* Mo (molybdenum) [Im-3m], ordered alloy with Sn substituting for 1 of 16 Mo atoms, neutral Mo15Sn supercell, space group Pm-3m: DFT-r2SCAN lattice constant a_avg expressed for the parent unit cell 3.169 Å